At the PBE+D3(BJ) level, a Ge_In center in InAlO3 in R32, no. 155 (1-in-8 replacement) (remark: doubtful: it includes the strain energy of another functional's geometry) shows a substitution energy of 1.43 eV.

According to r2SCAN meta-GGA, a H_i^× center in HfZr2TiO8 in Pm, no. 6 (supercell size: 24 atoms) has a net magnetic moment of the simulation cell (spin only) of 1 μB and a largest on-site spin moment of 0.307 μB.

At the DFT (PBEsol) level, alpha-Sr2VO4 in I4/mmm, no. 139 shows an electronic DOS in a window of about ±0.2 eV centered on the Fermi energy of 0.324 states/eV per atom, a DOS spin polarization near EF of 82.46 % and a largest on-site spin moment of 0.584 μB.

At the DFT (PBE) level, Na3AgGe2S6 in P1 (remark: doubtful: the cell and its end members may not have kept one structure) shows a ΔE_mix vs. Cmc21 Ag2GeS3 and Cmc21 Na2GeS3 of 7.365 meV/atom.